Simulation summary

When a C_{O} center in corundum (Al2O3) (spin magnetic moments of 1 and 2 μB in charge states +1 and 0, respectively) is calculated with HSE06 hybrid DFT (remark: one charge is never the lowest (negative U)), the mass-weighted displacement ΔQ between the charge states (+1/0) is 3.91 amu^½ Å and the largest displacement of an atom between the charge states (+1/0) is 0.67 Å. When the C_{O}–Cu_{i} pair in α-quartz SiO2 (spin magnetic moments of 2 and 1 μB in charge states +1 and 0, respectively) is calculated with HISS (remark: the spin is unsure), the mass-weighted displacement ΔQ between the charge states (+1/0) is 8.61 amu^½ Å and the largest displacement of an atom between the charge states (+1/0) is 1.00 Å.